Calculated properties

CsNaPd4As4 [No. 26], (100) slab / DFT-r2SCAN / work function: 0.9 eV
La3C2N2 [No. 12], (112) slab / r2SCAN+rVV10 / work function: 2.1 eV